## In$_3$AlZn$_2$Zr$_2$ (Fmmm)
DFT-PBEsol results
formation energy: -0.34 eV/atom

## AgFeSr$_2$O$_6$ (R$\bar{3}$)
WC results
net magnetization: 0.36 μB per atom

## Sc$_4$P$_3$Se (I4/mmm)
DFT-PBEsol results
remark: without LO-TO splitting
maximum zone-center phonon frequency (no LO-TO splitting): 357 cm⁻¹

## CuPdZrMg (F$\bar{4}$3m)
rev-vdW-DF2 results
formation energy: -0.44 eV/atom